Computed values

HfSSe [P21/m, monoclinic], 2D sheet, 1 layer | DFT-LDA | computed smallest valence-to-conduction band gap at the same k-point 0.609 eV
RbLi2YCl6(11-20) slab [R-3, rhombohedral], 9.7 Å film | r2SCAN meta-GGA | electron affinity (EA) 2.5 eV